First-principles data

low-density a-InGaZnO₄ (ρ = 4.75 g/cm³), O atom (neighbours Ga at 1.82 Å (which has 4 O), In at 2.10 Å (4 O), In at 2.23 Å (5 O); 3.16 Å from the defect) at an O vacancy (charge +2; the missing O was bonded to 1 In and 2 Zn; nearest metals In at 2.3 Å, Zn at 2.5 Å, Zn at 2.8 Å, Ga at 3.2 Å and Ga at 3.4 Å); r²SCAN (remark: not checked against measurements; a learned potential made the glass; without the cell's charged background, about 0.2 eV higher per unit of positive charge; with the core hole its sign may differ); O 1s BE shift (initial state only) vs. mean O BE of the defect-free film: 0.60 eV; change in the atom's initial-state O 1s binding energy on introducing the defect: 1.10 eV